{"formula": "LiCa2NTe", "sg": "P4/mmm", "xc": "DFT (PBEsol)", "volume [Å³/atom]": 19.7}
{"formula": "InAl3AsBi3", "sg": "#38", "xc": "DFT (PBEsol)", "remark": "without LO-TO splitting", "top optical phonon [cm-1]": 317}
{"formula": "Nb2PdNiZn2In2", "sg": "P-4m2", "xc": "DFT (PBEsol)", "elastic constant C33 [GPa]": 144.5, "elastic constant C44 [GPa]": 27.71, "Poisson's ratio (Hill average)": 0.414, "longitudinal speed of sound in a polycrystal [km/s]": 4.422, "transverse speed of sound in a polycrystal [km/s]": 1.696, "elastic Debye temperature [K]": 227.5}
{"formula": "Sr2HfSnO6", "sg": "C2/m", "xc": "r²SCAN+rVV10", "volume [Å³/atom]": 13.4}
{"formula": "Cr4C5", "sg": "#87", "xc": "MACE-MPA-0 (machine-learned potential)", "volume [Å³/atom]": 8.6}
{"formula": "V2NbTa4", "sg": "#65", "xc": "DFT (r2SCAN)", "density of states within about 0.4 eV of the Fermi level [states/eV per atom]": 0.903, "highest zone-centre vibration of the computed cell [cm⁻¹]": 327.1, "energy of mixing from Ta4V3 and Ta4Nb3 in the P6/mmm structure [meV/atom]": -2.637}
{"formula": "Ba2NF", "sg": "R-3m", "case": "+1.6% biaxial strain in the (0001) plane", "xc": "HSEsol+SOC", "calculated band gap [eV]": 1.79}
{"formula": "Al2InAs3", "sg": "#44", "case": "-1.2% biaxial strain in the (001) plane", "xc": "DFT (r2SCAN)", "energy relative to the unstrained cell [meV/atom]": 2.416, "mean in-plane stress, positive in tension [GPa]": -1.321}